Computed values

Compound & System & Theory & Remark & Result \\
\hline
the aqueous cleavage of the In-P bond of In(OH)2(H2O)-PH2 (a cluster model of InP) by OH⁻ & 1 further explicit water, etchant at 1 mol/L, a second alternative to the lowest path found, hydrolysis & ωB97M-V/SMD//B3LYP-D4 & this method missed its lab check; the metal has fewer neighbors than in many solids, so may react far more easily than its film; the metal may hold too few waters; with so few waters the barrier may be far off; ωB97M-V's barriers on metals are below measured ones & ΔG‡(25 °C, largest rise from reactants or any earlier minimum) 122.8 kJ/mol \\
H2O2/F⁻ oxidation of the Ge-Ge bond in GeH(GeH3)2-GeH3, a cluster model of germanium, in water & 3 further explicit waters, etchant at 1 mol/L, its parts already together, one-step oxidation & ωB97M-V/C-PCM//B3LYP-D4 & this method missed its lab check; ωB97M-V's barriers for Ge and SiGe are far above those from measured etch rates & ΔG‡(25 °C, largest rise from reactants or any earlier minimum) 158.8 kJ/mol; log₁₀(k_TST/s⁻¹) per bond (25 °C, [preassociated etchant] = 1 M) -15.0 \\
the aqueous cleavage of the Sc-O bond of Sc(OH)2(H2O)-OSi(OH)3 (a cluster model of a silicate of Sc) by water & 3 further explicit waters, in pure water, hydrolysis & LC-ωPBE-D3(BJ)/SMD//B3LYP-D4 & this method missed its lab check; the metal has fewer neighbors than in many solids, so may react far more easily than its film; the metal may hold too few waters; ωB97M-V's barriers on metals are below measured ones; forms with a further bridge, which can be much lower, were left out & ΔG‡(25 °C, largest rise from reactants or any earlier minimum) 52.9 kJ/mol; log10 of the Eyring rate constant per bond (s⁻¹) in pure water at 25 °C 3.5 \\
SiF3-NHSiH3 + HF reaction in water (Si–N bond breaking, silicon nitride cluster model) & 1 further explicit water, etchant at 1 mol/L, associative path & ωB97M-V/SMD//B3LYP-D4 & this method missed its lab check; rough, as its top isn't a saddle; ωB97M-V's Si-N barriers are far below those from measured etch rates & ΔG‡(25 °C, largest rise from reactants or any earlier minimum) 50.6 kJ/mol; log₁₀(k_TST/s⁻¹) per bond (25 °C, [etchant] = 1 M) 3.9 \\
the aqueous cleavage of the Si-O bond of SiF3-OSiH3 (a cluster model of SiO2) by OH⁻ & 2 further explicit waters, etchant at 1 mol/L, associative path & ωB97M-V/SMD//B3LYP-D4 & this method missed its lab check & ΔG‡(25 °C, largest rise from reactants or any earlier minimum) 72.1 kJ/mol; log₁₀(k_TST/s⁻¹) per bond (25 °C, [etchant] = 1 M) 0.2 \\
Ti(OSiH3)2(OH)-OSiH3 (cluster model of titanium silicate) undergoing acid hydrolysis of its Ti-O bond by H3O⁺ in water & 3 further explicit waters, etchant at 1 mol/L, hydrolysis & ωB97M-V/C-PCM//B3LYP-D4 & this method missed its lab check; the metal has fewer neighbors than in many solids, so may react far more easily than its film; the metal may hold too few waters; ωB97M-V's barriers on metals are below measured ones; forms with a further bridge, which can be much lower, were left out & ΔG‡(25 °C, largest rise from reactants or any earlier minimum) 61.4 kJ/mol; log₁₀(k_TST/s⁻¹) per bond (25 °C, [etchant] = 1 M) 2.0 \\
reaction of HF with SiH2(GeH3)–GeH3 (model compound for SiGe) that cleaves the Si–Ge linkage in aqueous solution & 4 further explicit waters, etchant at 1 mol/L, associative path & ωB97M-V/SMD//B3LYP-D4 & this method missed its lab check; a structure keeps a stray imaginary mode; ωB97M-V's barriers for Ge and SiGe are far above those from measured etch rates & ΔG‡(25 °C, largest rise from reactants or any earlier minimum) 92.5 kJ/mol; log₁₀(k_TST/s⁻¹) per bond (25 °C, [etchant] = 1 M) -3.4; decimal logarithm of the second-order Eyring rate coefficient per bond in dm³ mol⁻¹ s⁻¹ at 25 °C and infinite dilution -3.4 \\
the aqueous oxidation of the Si-Si bond of SiH(SiH3)F-SiH3 (a cluster model of silicon) by HO2⁻ & 3 further explicit waters, etchant at 1 mol/L, an alternative to the lowest path found, multistep oxidation & ωB97M-V/C-PCM//B3LYP-D4 & this method missed its lab check; rough, as a constrained structure stands in for a saddle & ΔG‡(25 °C, largest rise from reactants or any earlier minimum) 35.7 kJ/mol \\